r²SCAN+rVV10 run on InHf4S7 (R-3m) finished: ΔH_f = -1.57 eV atom⁻¹
r²SCAN run on PdPt2 (P6_3/mmc) finished: ΔH_f = -0.01 eV atom⁻¹
r²SCAN run on PtZrO4 (Cmmm) finished: ΔH_f = -2.12 eV atom⁻¹
r²SCAN run on Cs2BeTiO4 (F-43m) finished: ΔH_f = -2.66 eV atom⁻¹
HSE06 run on ordered ZnSe0.2S0.8 (I-4m2) finished: ΔH_f = -0.95 eV atom⁻¹
r²SCAN run on LiInSn2 (P4/mmm) finished: ΔH_f = -0.11 eV atom⁻¹
r²SCAN run on LiMnN2 (I-42d) finished: ΔH_f = -0.41 eV atom⁻¹
r²SCAN+rVV10 run on MgIn3SnP5 (Cm) finished: ΔH_f = -0.36 eV atom⁻¹